First-principles data

Q: What does r2SCAN give for Ba2 O6 Sn1 Zr1 in #225?
A: The root-mean-square displacement of Ba along one axis at 0 K is 0.036 Å, the root-mean-square displacement of Zr along one axis at 0 K is 0.031 Å, the root-mean-square displacement of Sn along one axis at 0 K is 0.028 Å and the root-mean-square displacement of O along one axis at 0 K is 0.060 Å.

Q: What does r²SCAN+U give for MgVF4 in Cmmm?
A: The root-mean-square displacement of Mg along one axis at 0 K is 0.050 Å, the root-mean-square displacement of V along one axis at 0 K is 0.041 Å and the root-mean-square displacement of F along one axis at 0 K is 0.061 Å.

Task: estimate the r²SCAN+U result for As1 Fe1 O6 Sr2 in #225.
Answer: root-mean-square displacement of Sr along one axis at 0 K 0.038 Å, root-mean-square displacement of Fe along one axis at 0 K 0.038 Å, root-mean-square displacement of As along one axis at 0 K 0.030 Å and root-mean-square displacement of O along one axis at 0 K 0.058 Å

Task: estimate the r2SCAN result for rock salt AgBr in #225.
Answer: root-mean-square displacement of Ag along one axis at 0 K 0.055 Å and root-mean-square displacement of Br along one axis at 0 K 0.055 Å

Task: estimate the r2SCAN result for Al3 Ga1 N4 in #6.
Answer: root-mean-square displacement of Ga along one axis at 0 K 0.034 Å, root-mean-square displacement of Al along one axis at 0 K 0.042 Å and root-mean-square displacement of N along one axis at 0 K 0.048 Å

Q: What does r²SCAN+U give for Mg2 Mn1 O4 Zn1 in #121?
A: The root-mean-square displacement of Mg along one axis at 0 K is 0.050 Å, the root-mean-square displacement of Zn along one axis at 0 K is 0.042 Å, the root-mean-square displacement of Mn along one axis at 0 K is 0.045 Å and the root-mean-square displacement of O along one axis at 0 K is 0.055 Å.

Task: estimate the r2SCAN result for BaSrSi in Pnma.
Answer: root-mean-square displacement of Ba along one axis at 0 K 0.045 Å, root-mean-square displacement of Sr along one axis at 0 K 0.052 Å and root-mean-square displacement of Si along one axis at 0 K 0.062 Å

Task: estimate the r²SCAN+rVV10 result for BaYAgTe2S in Cmcm.
Answer: root-mean-square displacement of Ag along one axis at 0 K 0.047 Å, root-mean-square displacement of Ba along one axis at 0 K 0.041 Å, root-mean-square displacement of Y along one axis at 0 K 0.042 Å, root-mean-square displacement of Te along one axis at 0 K 0.039 Å and root-mean-square displacement of S along one axis at 0 K 0.054 Å